Calculated properties

| formula | symmetry | system | functional | remark | result |
|---|---|---|---|---|---|
| I adsorbed on clean Ru(0001), coverage 7.9 nm⁻² | - | removal of one surface atom as RuI4(g), surface unit cell of 0.76 nm² | r2SCAN+rVV10 | not checked against measurements; an upper bound | lowest removal energy found among the sites, with any ligands supplied by the surface 7.11 eV |
| interstitial H near the interface of amorphous Al2O3 on SnO(001) | - | 4.9 Å into the amorphous Al2O3 from interface 2, bonded to 1 O at charge +1, bonded to 2 Al at charge -1, Fermi level at the VBM of SnO, against H2 molecules | HSE06+D3(BJ) | one site in one model; not checked against measurements | formation energy for a defect charge of +1 0.53 eV; formation energy for a defect charge of 0 2.25 eV |
| N substituting for O at the 180° domain wall on (010) in ferroelectric orthorhombic (Pca2_1) ZrO₂ | - | tetragonal motif maintained across the boundary, polar layers not offset, defect with charge -1 at (0.25, 0.25, 0.25) in the paraelectric parent cell, O site in 4-fold coordination, 54 Å² of boundary per defect | r2SCAN on r2SCAN+rVV10 geometries | not checked against measurements; uncorrected for its images' field, which can attract the wall | energy of attraction between the defect and the domain wall (negative if they repel) -0.002 eV; absolute difference in defect energy between the two domains 0.002 eV |
| gaseous SiEtCl3 | - | name: trichloro(ethyl)silane | binary-encounter-Bethe (BEB) theory on G0W0 levels//ωB97X-D3(BJ) | not checked against measurements | Maxwellian electron-impact ionization rate coefficient at Te = 2 eV 2.6e-16 m³/s; Maxwellian electron-impact ionization rate coefficient at Te = 3 eV 2.8e-15 m³/s; Maxwellian electron-impact ionization rate coefficient at Te = 5 eV 2.2e-14 m³/s; Maxwellian electron-impact ionization rate coefficient at Te = 10 eV 1.2e-13 m³/s |
| wurtzite GaN | P63mc | Mn on Ga's site next to Si on Ga's site, charge +1, Cs symmetry | r²SCAN | - | mean Si–N distance (defect Si to 4 N neighbours) 1.775 angstrom; net integrated spin magnetization 4 μB |
| amorphous Ga-Zn oxide (Ga:Zn = 1:1) | - | O atom (bonded to 4 Zn; 2.95 Å from the defect) at an O vacancy (charge 0; the missing O was bonded to 2 Ga and 2 Zn; nearest metals Ga at 1.2 Å, Ga at 1.6 Å, Zn at 2.4 Å, Zn at 2.4 Å and Zn at 3.4 Å) | LAK on r2SCAN geometries | such values missed their lab check; a learned potential made the glass | electric quadrupole coupling constant C_Q of the O-17 nucleus 2.58 MHz |
| Si-site Mn at the commensurate MoSi₂(110)/TaN(0001) heterointerface, with tetragonal MoSi₂ and Ta-terminated TaN of WC type | - | Si replaced by a solute atom 1.0 Å from the interface, coverage one solute per 0.71 nm², 4 and 9 surface cells matched, relative rotation 0.1°, TaN strained 2.8% and 2.5% | r²SCAN | not checked against measurements; an idealized interface, with no sites tried inside the TaN | solute binding energy relative to a substitutional site in bulk MoSi₂, negative if bound -1.11 eV |
| gaseous W(CO)4(thf) | - | name: tetracarbonyl(tetrahydrofuran)tungsten | ωB97X-D3(BJ) | - | Hirshfeld partial charge on tungsten 0.12 e; algebraically smallest Hirshfeld charge of an individual carbon monoxide ligand -0.15 e; highest Hirshfeld charge on any carbonyl ligand -0.07 e; HPA charge on the THF ligand 0.32 e |
| HfC | Fm-3m | Y migration by the vacancy mechanism, on Hf's site, paired with a vacancy of Hf | RPBE on r2SCAN geometries | the same calculation in r2SCAN missed its lab check; a lower path may be missing | Q at fixed vacancy concentration 4.24 eV |
| dried a-SiO₂ with strained, exposed Si atoms and 1.4 free OH groups per nm² | - | C atom (bonded to N and 3 C; one of 2 alike) of intact adsorbed SiH2(NHtBu)2, θ = 0.69 nm⁻² | PBEsol ΔSCF on r2SCAN+rVV10 geometries | not checked against measurements; one small patch, and a learned potential made the glass; the surface is metastable, as it has a lower form | core-level C 1s binding-energy shift (relative to C bonded to N and 3 C in gaseous SiH2(NHtBu)2) 0.96 eV |
| O-elimination step cyclo[C(O)CCHCHCHCH]* → cyclo[CCCHCHCHCH]* + O* on an Ir(100) slab | - | - | optB88-vdW//rev-vdW-DF2 | not checked against measurements | reaction energy for separately adsorbed reactants and products -0.54 eV |
| β-Si3N4(0001) with 6.0 NH2 and 6.0 NH per nm² | - | band of the Si-N stretch of NH2 bonded to Si (mixed with the motion of the slab's own bonds; 5 modes per cell) at the reacting site before the step Mo(CO)6 → Mo(CO)5* + CO, 1.5 nm² cell | r2SCAN+rVV10 | such values missed their lab check in r2SCAN+rVV10 | harmonic wavenumber of the lowest mode in the band 825 cm-1; harmonic vibrational frequency of the band's highest mode 848 cm-1; harmonic infrared absorption frequency for surface-normal polarisation 847 cm-1; ω_harm (E ∥ surface) 833 cm-1 |
| HfO₂ (monoclinic, (001) orientation) between TiN(111) electrode layers | - | O vacancy (4.5 Å into the monoclinic HfO2(001) from the electrode's outer plane; nearest its centre are Hf at 2.0 Å, Hf at 2.1 Å and Hf at 2.1 Å) in a stack | PBEsol on r2SCAN geometries | atoms' shifts narrowly missed their lab check; one small model of the interface | initial-state O 1s binding energy shift due to the defect, for a single atom 3.5 Å from the defect centre 0.01 eV; initial-state Hf 4f binding energy shift due to the defect, for a single atom 3.8 Å from the defect centre 0.05 eV |
| CdF₂(111) | - | reaction Cd* + F* + H2(g) → CdH* + HF(g) at a top Cd atom (originally bonded to 7 F), surface unit cell of 1.50 nm² | ωB97M-V//r2SCAN+rVV10 | not checked against measurements; a state may be metastable | ΔE of ligand uptake 1.44 eV |
| reaction MoO2Br2(g) + 9 SiH2I2(g) → MoSi2(s) + 2 SiI3OH(g) + 4 SiHI3(g) + SiBr2(g) + 6 H2(g) | - | - | RPBE//rev-vdW-DF2 | this method missed its lab check, putting depositions too far uphill | electronic contribution to the reaction energy -1.68 eV; ΔrG at 200 °C, pi = 1 bar for every gas -2.84 eV; ΔrG at 300 °C, pi = 1 bar for every gas -3.08 eV; ΔrG at 400 °C, pi = 1 bar for every gas -3.34 eV |
| amorphous In-Zn oxide (In:Zn = 1:3) | - | In atom (neighbours O at 2.14, 2.16, 2.19, 2.26, 2.32 and 2.37 Å; nearest metal Zn at 3.03 Å; 2.49 Å from the defect) at interstitial H (charge +1; as a hydroxyl; nearest metals Zn at 2.3 Å, In at 2.5 Å, In at 2.5 Å, In at 2.7 Å and In at 2.8 Å) | r²SCAN | not checked against measurements; a learned potential made the glass; without the cell's charged background, about 0.2 eV higher per unit of positive charge; with the core hole its sign may differ | In 1s binding energy shift in the initial-state approximation, relative to the In mean in the pristine film 0.43 eV; change in the atom's initial-state In 1s binding energy on introducing the defect 0.41 eV |
| gas-phase dissociation SeMe(OtBu)⁺ → Se(OtBu) + CH3⁺ | - | - | ωB97M-V//ωB97X-D3(BJ) | not checked against measurements | energy of dissociation at 0 K 4.54 eV |
| osmium | P6₃/mmc, hexagonal | Sn_Os | r²SCAN | - | net Bader charge of tin 0.90 e; atomic magnetic moment of tin 0 μB; relaxation volume 5.2 Å^3; minimum Sn-Os distance 2.74 angstrom |
| zinc-blende AlAs | F-43m | Br migration by the interstitial mechanism, path: the lowest for long-range travel, charge +1 | r²SCAN | not checked against measurements | migration energy Em at ΔV/V0 = -1.5% (hydrostatic) 1.277 eV; migration energy Em at ΔV/V0 = +1.5% (hydrostatic) 1.211 eV; migration energy at -2% biaxial strain in the (001) plane for the most favorable orientation 1.135 eV; migration energy at +2% biaxial strain in the (001) plane for the most favorable orientation 1.132 eV; activation energy for migration in the most favorable orientation, uniaxially stressed along [110] to -1% strain 1.278 eV; activation energy for migration in the most favorable orientation, uniaxially stressed along [110] to +1% strain 1.267 eV |
| single F-for-O substitution in an amorphous oxide with cation composition In:Ga:Zn = 2:1:3 | - | O site, d(O–Zn) = 1.94, 1.97 Å and d(O–In) = 2.12, 2.27 Å in the pristine structure | r²SCAN | a learned potential made the glass; not checked against measurements; one site in one model | Fermi level, counted upwards from the conduction band minimum, at which the ion takes two electrons and parts into a neutral O vacancy and a distant ion (charge +1) 0.72 eV |
| BN | F-43m | C on N's site next to Mg on B's site, in its lowest form at each charge | HSE | not checked against measurements | ε(0/-1) − E_VBM at ΔV/V = -1.5% (hydrostatic) 1.660 eV; ε(0/-1) − E_VBM at ΔV/V = +1.5% (hydrostatic) 1.593 eV; ε(0/-1) − E_VBM at +2% (001) biaxial strain, lowest-energy orientation 1.400 eV; CTL (0/-1) from the valence band edge at -1% strain, [110] uniaxial loading, most favourable orientation 1.610 eV; CTL (0/-1) from the valence band edge at +1% strain, [110] uniaxial loading, most favourable orientation 1.569 eV |
| NiO(100) at zero adsorbate coverage | - | etch step PF3(g) → F (on 1 Ni) + PF2 (on 1 O), which forms POF2, where the POF2 is held as an anion (PF3 breaking its P-F bond), surface unit cell of 1.38 nm² | transition-state theory on RPBE//r2SCAN+rVV10 | not checked against measurements; no Hubbard U | log10 of the rate per empty site in s⁻¹ for gas-phase reactant at 1 Torr crossing the barrier at 25 °C -13.8; log10 of the rate per empty site in s⁻¹ for gas-phase reactant at 1 Torr crossing the barrier at 250 °C -7.3; log10 of the rate per empty site in s⁻¹ for gas-phase reactant at 1 Torr crossing the barrier at 600 °C -3.6 |
| monoclinic hafnium(IV) oxide | - | Si_Hf-Sr_Hf pair, charge -1, spin 1/2, about C1 symmetry, nucleus: Hf with 7 O at 2.01 to 2.33 Å, 2.1 Å from the atom with the most spin | r2SCAN on HSE06 geometries | this charge is never the stable one; the isotropic part lacks core polarization | ¹⁷⁷Hf Fermi contact hyperfine interaction -12.4 MHz; axial part (A∥ − A_iso)/2 of the ¹⁷⁷Hf hyperfine tensor 0.57 MHz |
| intermediate of the gas-phase ligand exchange TiHCpCl2 + BH3 → TiH2CpCl + BH2Cl | - | total spin 0, having both the existing and the new bonds | PW6B95-D3(BJ)//ωB97X-D3(BJ) | not checked against measurements | enthalpy at 298 K with respect to the infinitely separated reactants -99.9 kJ mol⁻¹ |